Computed values

crystal	system	theory	remark	log₁₀ of the Arrhenius prefactor for the surface reaction starting from the adsorbed state, in s⁻¹, at 250 °C
amorphous HfO2 with 6.7 OH per nm²	reaction [C5HF6O2]* + HfCl4 → Cl* + [C5HF6O2]HfCl3* at a full inhibitor layer of hexafluoroacetylacetone (enol) (bound by Hhfac + OH* → C5HO2F6* + H2O; 2.5 per nm²), 1.19 nm² cell, gas at 10 Pa	transition-state theory on r2SCAN+rVV10	not checked against measurements; one patch of a glass that a learned potential made; with estimated vibrations	13.1